silver antimony disulfide in P4mm, (100) surface plane, 8.2-Å-thick slab; rMS-RPBEl; surface energy γ 0.07 J/m^2
NiAs-type palladium monotelluride, (10-10) surface plane, 14.4-Å-thick slab; DFT-r2SCAN; surface energy γ 0.46 J/m^2